Calculated properties

W3GaC2 in P63/mmc, at 4 GPa; r2SCAN; calculated VBM–CBM gap: 0.00 eV
lanthanum tantalate in Pbca, +2.4% (001) biaxial strain; DD-r2SCANH; calculated VBM–CBM gap: 5.20 eV
PtS6SnV in P3m1; PBEsol+DMFT; calculated VBM–CBM gap: 0.00 eV
Au2Ta in Immm; HSE06; calculated VBM–CBM gap: 0.00 eV
AgCr2Ni in P4/mmm, at the lattice parameters of Cr2NiCu; HSE03; calculated VBM–CBM gap: 0.00 eV
CaFeP2Rh in I-4m2; LDA; calculated VBM–CBM gap: 0.00 eV
C2H10N2O5 in P21212, at 8 GPa; LDA; calculated VBM–CBM gap: 3.05 eV
FeIrLaSi2 in F222, I-4m2-ordered; optB88-vdW; calculated VBM–CBM gap: 0.00 eV
Al3Pt3Ti2 in R-3m; AM05; calculated VBM–CBM gap: 0.00 eV
AsSe2 in C2; HSE06+D3; calculated VBM–CBM gap: 1.91 eV
Ag8In5Ni in Amm2; r2SCAN; calculated VBM–CBM gap: 0.00 eV
C8MoNb4Si3 in P3m1, (0001) biaxial strain, ε_∥ = +1.6%, ε_⊥ = 0; PBEsol; calculated VBM–CBM gap: 0.00 eV
ordered In0.5Ga0.5Bi in C2/m; HSE06; calculated VBM–CBM gap: 0.00 eV
ordered ZnSi0.75Ge0.25O3 in P-1; DSH; calculated VBM–CBM gap: 6.47 eV
2H-CuGaO2 in P63/mmc; HSE06; calculated VBM–CBM gap: 2.45 eV [experiment: CuGaO2 (delafossite): optical gap = 3.6 eV (direct absorption edge)]
MoSn2S4Se2 in C2/m, +2% biaxial strain in the (001) plane; r2SCAN+rVV10; calculated VBM–CBM gap: 0.00 eV
In3Rh4Y2 in P-3m1; PBEsol; calculated VBM–CBM gap: 0.00 eV
germanium tetrafluoride in C2/c; HSE06+D3; calculated VBM–CBM gap: 8.31 eV
Pd6ScTi in P4/mmm; HSE06; calculated VBM–CBM gap: 0.00 eV
CoNi in Pm-3m; r2SCAN; calculated VBM–CBM gap: 0.00 eV
greenockite (cadmium sulfide), (10-10) biaxial strain, ε_∥ = +2%, ε_⊥ = 0; HSE06@PBE; calculated VBM–CBM gap: 1.97 eV [experiment: unstrained CdS (greenockite, P63mc): band gap = 2.4 eV]
CdHgMgS3 in Imm2; rMS-RPBEl; calculated VBM–CBM gap: 1.31 eV
H6LiMnTl2 in P-3m1, 6 GPa; r2SCAN (remark: doubtful: the gap is so narrow that the bands may be crossed or inverted); calculated VBM–CBM gap: 0.11 eV
trigonal Bi2Ge2Te5, -1.6% (0001) biaxial strain; PBE0@PBE; calculated VBM–CBM gap: 1.47 eV